Simulation summary

According to DD-RSH-CAM, silver at the silicon position in zinc-blende Ge0.5Si0.5 has a zero-phonon line for hole capture in charge state -1 of 0.63 eV, an E_rel (h⁺ capture at q = -1) of 0.12 eV, a mean phonon energy ħω for hole capture at q = -1 of 31 meV, a lower limit on the Huang–Rhys factor for hole capture by a center of charge -1 of 4.0, a classical activation energy for non-radiative capture of a hole by the defect with charge -1 of 0.52 eV and a luminescence band maximum for radiative capture of a hole by the defect with charge -1 of 0.50 eV. According to LAK ΔSCF on r2SCAN geometries, an O atom (bonded to 2 Si at 1.59 to 1.62 Å with an angle of 161°; 5.0 Å into the amorphous SiO2 from the electrode's outer plane) in a stack of sandwich of non-crystalline SiO2 between ruthenium (0001) slabs enriched in oxygen by 1.1 atoms per nm² (remark: atoms' shifts narrowly missed their lab check; one small model of the interface; the shift's zero is unsure by a few tenths of an eV) has a core-level shift (CLS) of O 1s from its mean binding energy in amorphous SiO2 between 3 and 5.5 Å from the metal of 0.66 eV. According to HSE06 on r2SCAN geometries, the Frank partial bounding an intrinsic stacking fault in Si (space group Fd-3m) (Burgers vector 1/3⟨111⟩, line along ⟨110⟩, fault plane (111), core structure: 5/7 ring, with every atom fourfold, dipole array with cores 16 Å apart) (remark: the same calculation in r2SCAN missed its lab check; the structures' cores lie at unlike spacings) has an E_core − E_core(lowest structure in r2SCAN) of 0.077 eV/Å. At the DD-r2SCAN level, tungsten at the gallium position in 3C-GaP (total magnetic moment 1 μB for q = 0 and 0 μB for q = -1) shows an E(0/1-) - E_VBM of 1.55 eV and an E_CBM - E(0/1-) of 0.80 eV. At the DD-PBE0 on r2SCAN+rVV10 geometries level, perovskite-type SrZrO3 (P-1 phase, (110) film, biaxial strain of 0%) (remark: not checked against measurements) shows a computed energy gap of 5.77 eV. At the HSE06 on r2SCAN+rVV10 geometries level, silicon-alloyed rutile TiO2 containing 1 Si in place of Ti per 8 formula units ((110) film coherently strained to SnO2, space group P1) (remark: not checked against measurements; for one orientation of the dopants) shows a computed energy gap of 3.88 eV. According to PBEsol on HSE06 geometries, an O vacancy (charge 0; 3.4 Å into the amorphous SiO2 from the interface; nearest its centre are Si at 1.2 Å, Si at 1.2 Å and O at 2.3 Å) in a stack of SiO2 on Si(110) (remark: atoms' shifts narrowly missed their lab check; one small model of the interface) has a defect-induced initial-state ΔE_B(O 1s) for one atom at a distance of 3.5 Å from the defect center of -0.10 eV, a defect-induced Si 2p XPS binding energy shift in the initial-state approximation, averaged over 2 atoms located 3.6 Å from the center of the defect of 0.06 eV, a defect-induced initial-state ΔE_B(O 1s) for one atom at a distance of 3.7 Å from the defect center of -0.03 eV, a defect-induced initial-state ΔE_B(Si 2p) for one atom at a distance of 3.8 Å from the defect center of 0.07 eV, a defect-induced initial-state ΔE_B(O 1s) for one atom at a distance of 3.9 Å from the defect center of -0.02 eV and a defect-induced initial-state ΔE_B(Si 2p) for one atom at a distance of 3.9 Å from the defect center of 0.08 eV. According to DD-RSH-CAM, iridium at the indium position in cubic InP (space group F-43m) has a d_min(Ir–P), q = -1 of 2.28 angstrom and an off-center displacement of Ir (charge state -1) of 0.13 angstrom. At the r2SCAN level, aluminum at the (20-21)[1-210] symmetric tilt grain boundary in hcp ruthenium (Ru-site substitution, d = 2.4 Å from the GB plane, GB area per solute 0.72 nm²) (remark: this method missed its lab check) shows an E_seg relative to a substitutional site in bulk Ru (negative if bound) of -0.06 eV. At the scalar-relativistic r2SCAN level, the hydrogen–boron neutral-atom pair in isolation (putative electronic ground state) shows a highest occupied molecular orbital energy at a separation of 0.6 Å of -5.48 eV, a highest occupied molecular orbital energy at a separation of 0.7 Å of -5.40 eV, a highest occupied molecular orbital energy at a separation of 0.8 Å of -5.39 eV, a highest occupied molecular orbital energy at a separation of 0.9 Å of -5.42 eV and a highest occupied molecular orbital energy at a separation of 1 Å of -5.49 eV. At the RPBE//rev-vdW-DF2 level, the NH3* + O* → NH2* + OH* step on the (110) surface of Mo (remark: not checked against measurements) shows an energy of reaction with all species adsorbed separately of 0.46 eV. At the ωB97M(2)//PBE0-D3(BJ) level, the gas-phase reaction TaCl(NH2)4 → TaCl(NH2)3 + NH2 (remark: not checked against measurements) shows a bond dissociation enthalpy (BDE) at 298 K of 371.2 kJ mol⁻¹. At the HSE06 level, hafnium at the aluminum position in θ-Al2O3 (space group C2/m) (minimum-energy configuration at every charge state) (remark: the supercell may bias an open shell's anisotropy; not checked against measurements) shows a biaxial strain coefficient of the formation energy, (001) plane, tensile strain positive, charge state q = 0 of -287 meV/% and a slope of defect formation energy vs. axial tensile strain, uniaxial stress in the [100] direction, q = 0 of -72 meV/%. According to LC-ωPBE-D3(BJ)/SMD//B3LYP-D4 with no outer waters and a literature proton hydration energy, the solution-phase equilibrium [Pd(OH)3(H2O)3]⁺ ⇄ [Pd(OH)4(H2O)2] + H⁺ (solvent: water) (remark: the same calculation in ωB97M-V/SMD missed its lab check; the method's mean absolute error on like measurements is 4.1 log units) has a −log₁₀ K_a (T = 25 °C) of 3.5. According to HSE06 on r2SCAN+rVV10 geometries, a freestanding (100)-oriented monoclinic ZrO2 (P21/c) thin film with a thickness of 6 cation layers (1 H2O adsorbed on each surface per 28 Å² cell) (remark: not checked against measurements) has a formation energy relative to monoclinic P21/c bulk and gas-phase H2O at 0 K of 201.9 meV per cation. According to PW6B95-D3(BJ)//ωB97X-D3(BJ), the abstraction IrF6(g) + H(g) → IrF5(g) + HF(g) (remark: the same calculation in ωB97M-V missed its lab check on transition metals' reaction enthalpies; a ground state's spin is unsure; strong spin-orbit coupling is left out) has a molar reaction enthalpy Δ_rH at T = 298 K of -240.7 kJ mol⁻¹. At the ωB97M-V//r2SCAN+rVV10 level, MoF6 adsorbed on a-HfO2 with a surface OH coverage of 6.7 per nm² (supercell area of 1.19 nm²) (remark: not checked against measurements; includes a rearrangement of the surface; one patch of a glass that a learned potential made) shows a molecular adsorption energy (negative if bound) of -2.67 eV. According to ωB97M-V/SMD//B3LYP-D4 with no outer waters, the complexation equilibrium [Sn(H2O)5]²⁺ + C3H3N2⁻ ⇌ [Sn(C3H4N2)(OH)(H2O)2]⁺ + 2 H2O in water (ligand, in any protonation state: pyrazole) (remark: this method missed its lab check; the method's mean absolute error on like measurements is 8.1 log units) has a log10 of the association constant at 25 °C of 22.5 and a Δ_rG⦵(25 °C) of -128.1 kJ mol⁻¹. According to ωB97M-V//ωB97X-D3(BJ), gaseous FeH(CO)2⁺ (cation of: dicarbonylhydridoiron) (remark: a ground state's spin is unsure; a structure keeps a stray imaginary mode) has a spin multiplicity of the ground state of 3. According to rev-vdW-DF2, SiH3Cl adsorbed on Ir(111) (remark: some starts fell apart, so it may be short-lived) has a ΔE_ZPE upon adsorption of 0.01 eV, a q_Bader(ads) of 0.08 e, an adsorption-induced work function change at a coverage of one adsorbate per 1.03 nm² of -0.81 eV and a highest harmonic wavenumber of the adsorbate of 2212 cm^-1. At the LAK on r2SCAN geometries level, an O atom (bonded to 1 In and 2 Ga; 3.51 Å from the defect) at interstitial H (charge +1; as a hydroxyl; nearest metals Ga at 2.4 Å, Zn at 2.6 Å, Ga at 3.2 Å, In at 3.2 Å and Ga at 3.4 Å) in reduced-density amorphous InGaZnO4 (ρ = 4.75 g cm⁻³) (remark: such values missed their lab check; a learned potential made the glass; includes a lasting rearrangement of the glass) shows a C_Q (e²qQ/h) of ¹⁷O of 4.45 MHz. At the transition-state theory on r2SCAN+rVV10 level, the reaction [CHO2]* + Ru(EtCp)2 → EtCp* + [CHO2]Ru(EtCp) (Ru(EtCp)2 = bis(ethylcyclopentadienyl)ruthenium) at a full inhibitor layer of HCOOH (bound by HCOOH + OH* → CHO2* + H2O; 1.4 per nm²), less one molecule per cell, on methyl-functionalized amorphous SiO2 (model of SiOCH) with 2.8 Si-CH3/nm² and 1.4 OH/nm² (cell footprint 1.45 nm², gas pressure set to 10 Pa) (remark: not checked against measurements; from a constrained structure, not a true saddle; one patch of a glass that a learned potential made; the slab may have a lower form; with estimated vibrations) shows a log₁₀ of the Arrhenius prefactor for the surface reaction starting from the adsorbed state, in s⁻¹, at 250 °C of 13.2 and a log10 of the rate constant from the adsorbed state in s⁻¹ at 250 °C of -20.2. According to collision-limit rate theory on CCSD(T)//ωB97X-D3(BJ), the gas-phase ligand exchange In(CH3)3 + Al(CH3)2Cl → In(CH3)2Cl + Al(CH3)3 (remark: not checked against measurements; no saddle was found, and the real rate may be far lower) has an upper-bound log₁₀[k_∞(100 °C)/(cm³ molec⁻¹ s⁻¹)] of -12.1, an upper-bound log₁₀[k_∞(200 °C)/(cm³ molec⁻¹ s⁻¹)] of -11.6, an upper-bound log₁₀[k_∞(300 °C)/(cm³ molec⁻¹ s⁻¹)] of -11.3 and an upper-bound log₁₀[k_∞(400 °C)/(cm³ molec⁻¹ s⁻¹)] of -11.1. According to optB88-vdW//rev-vdW-DF2, the reaction NiCp(NO)(g) + 5 SiH2Cl2(g) → NiSi2(s) + CpH(g) + 3 SiCl2(g) + 4 HCl(g) + NH3(g) + H2O(g) (remark: this method missed its lab check, putting depositions too far uphill) has a ΔE_elec of reaction of 3.20 eV, a thermodynamic driving force as ΔG of reaction at 200 °C, each gas at 1 bar of 0.70 eV, a thermodynamic driving force as ΔG of reaction at 300 °C, each gas at 1 bar of 0.14 eV and a thermodynamic driving force as ΔG of reaction at 400 °C, each gas at 1 bar of -0.42 eV. According to r2SCAN+rVV10, trimethyl(pyrrolidino)silane adsorbed on β-Si3N4(0001) with 6.0 NH2 and 6.0 NH per nm² (undissociated, 0.67 molecules/nm²) (remark: not checked against measurements) has a binding energy to the surface (negative if bound) of -0.67 eV. At the RPBE on rescaled r2SCAN geometries level, a suspended (110)-oriented film, 2.28 nm in thickness, of Cu (space group Fm-3m) (18-layer slab) shows a g(E_F), electronic density of states per atom at the Fermi level of 0.310 states/(eV atom). According to r2SCAN+rVV10, a shorted capacitor of polar (Pca21) ZrO2 (001) between Re(0001) electrodes (8 cation planes thick, hcp Re strained to fit the film, abrupt single-domain model, polarization counted from cubic fluorite) (remark: not checked against measurements; the electrode is strained by up to 6.0%) has a mid-film out-of-plane polarization as a fraction of the bulk value of 114 %. At the RPBE//rev-vdW-DF2 level, Ti(NH2)Br* → Ti(NH2)* + Br* on N/Ti-terminated TiN(100) (remark: this method puts whole depositions too far uphill) shows an energy of reaction with all species adsorbed separately of 1.43 eV. At the ωB97M-V//ωB97X-D3(BJ) level, the gas-phase ion-pair formation e⁻ + Al(C5Me5)Me2 → Al(C5Me5)Me⁺ + CH3⁻ + e⁻ (remark: not checked against measurements) shows a thermochemical reaction threshold ΔE(0 K) of 7.83 eV. According to r2SCAN+rVV10//rev-vdW-DF2, the reaction CH2NC* → CHNC* + H* on Co/Si-terminated CoSi(100) (remark: not checked against measurements; the slab's lower magnetic state isn't used) has an energy of reaction with all species adsorbed separately of 0.32 eV. At the scalar-relativistic r2SCAN level, the chlorine–bismuth neutral-atom pair in isolation (ΔE = E_pair − ΣE_atom, lowest electronic state identified) (remark: not checked against measurements) shows an interaction potential at an internuclear distance of 0.7 Å of 695.3 eV, an interaction potential at an internuclear distance of 0.8 Å of 425.6 eV and an interaction potential at an internuclear distance of 0.9 Å of 270.1 eV. According to CCSD(T)//PBE0-D3(BJ), the gas-phase reaction GaF3(NH3) → GaF3 + NH3 has a bond dissociation enthalpy (BDE) at 298 K of 154.3 kJ mol⁻¹.